| formula | space group | method | modulus of rigidity [GPa] | Young's modulus [GPa] | Poisson's ratio (μ) | crystallographic density Dx [g/cc] | hydrostatic bulk modulus [GPa] | universal elastic anisotropy (AU) |
|---|---|---|---|---|---|---|---|---|
| hexagonal Co3 Rh3 W2 | P-6m2 | r²SCAN | 133 | 341 | 0.29 | 13.6 | 265 | 0.12 |